Formula & Symmetry & Case & Method & Remark & Result & expt. \\
\hline
ZnHgSe2 & P3m1 & (11-20) slab, 8.3 Å film & GGA-PBE & - & IP 5.53 eV & - \\
Al2PBr & - & sheet & GGA-PBEsol & - & IP 4.81 eV & - \\
Pt2HfSe6 & P-3m1 & neutral O interstitial (O_{i}), 36-atom cell & r²SCAN+rVV10 & - & DOS near E_F (about ±0.4 eV) 0.122 states/eV per atom & - \\
V2C & P-3m1 & (10-10) slab, 9.9 Å film & GGA-PBEsol & - & work function Φ 3.30 eV & - \\
D019 InTi3 & P6_3/mmc & (0001) slab, 4.7 Å film & GGA-PBEsol & - & work function Φ 4.34 eV & - \\
zinc-blende AlP & - & (110) slab, 11.6 Å film & rSCAN & - & theoretical band gap 1.56 eV & bulk AlP (cubic, F-43m): band gap 2.42 eV \\
TiZrSi4 & Amm2 & (010) slab, 7.2 Å film & MACE-MPA-0 (machine-learned potential) & - & γ_surf 1.96 J m⁻² & - \\
Nb3TaC4 & Pmm2 & Mo-on-Ta substitution (MoTa), 1 in 4 & GGA-PBEsol & - & substitutional energy 1.14 eV & - \\
WMoS4 & Cm & sheet, 2 layers & DFT-LDA & doubtful & IP 5.59 eV & - \\
IrAl & R-3m & (11-20) slab, 8.4 Å film & GGA-PBE & doubtful: it includes the strain energy of another functional's geometry & γ_surf 2.02 J m⁻² & - \\
rock-salt HfN & Fm-3m & neutral N vacancy, 32-atom cell, N-rich & GGA-PBE & doubtful: it includes the strain energy of another functional's geometry & ΔE_f 3.28 eV & - \\
CrW4 & R-3m & (0001) slab, 4.5 Å film & GGA-PBE & - & average nearest-neighbor distance ⟨d_NN⟩ 2.480 Å; distance between the top and bottom atomic planes of the slab 3.238 Å; shortest interatomic distance 2.429 Å & - \\
Ca4P2O & I4/mmm & (100) slab, 4.5 Å film & r²SCAN+rVV10 & - & theoretical minimum vertical band gap 1.289 eV & - \\
SnPb5Se6 & C2/m & (010) slab, 6.4 Å film & GGA-PBEsol & - & γ_surf 0.55 J m⁻² & - \\
SnHf2SiO8 & P-1 & - & SevenNet-l3i5 (machine-learned potential) & - & speed of sound (shear waves, polycrystal) 3.668 km/s; elastic-constant Debye temperature T_D 541.1 K & - \\
4H-SiC & - & - & HSE06@PBE & - & theoretical band gap 3.18 eV & band gap 3.25 eV (4H, 298 K) \\
WMoTi2H2 & Cm & neutral B interstitial (B_{i}), 24-atom cell & GGA-PBEsol & - & DOS near E_F (about ±0.4 eV) 0.534 states/eV per atom & - \\
alpha-quartz GeO2 & P3221 & (0001) surface, 5.7 Å film & r²SCAN & - & IP 8.45 eV & - \\
MnLiAsO4 & I-4 & (100) slab, 12.4 Å film & GGA-PBE & - & average nearest-neighbor distance ⟨d_NN⟩ 1.795 Å; distance between the top and bottom atomic planes of the slab 11.98 Å; shortest interatomic distance 1.677 Å & - \\
IrLaSi3 & I4mm & neutral Ir vacancy defect (VIr), 25-atom cell & GGA-PBEsol & - & DOS near E_F (about ±0.4 eV) 0.347 states/eV per atom & - \\
Ga3PO7 & R3m & neutral O vacancy defect (VO) (3-fold site), 33-atom cell & r²SCAN & - & average outward displacement of the defect's nearest neighbors 0.031 Å; maximum host-atom displacement 0.693 Å & - \\
SrZrN2 & R-3m & neutral Sr vacancy, 28-atom cell, from the pure elements & PET-OMat-S (machine-learned potential) & - & ΔE_f 3.77 eV & - \\
C38-type AlMnGe & - & (001) slab, 11.7 Å film & GGA-PBE & - & net spin moment 0.73 μB per atom & - \\
SnSi4C3Ge2 & Cm & neutral C vacancy defect (VC) (site 1 of 3), 30-atom cell, from the pure elements & GGA-PBE & - & ΔE_f 1.49 eV & - \\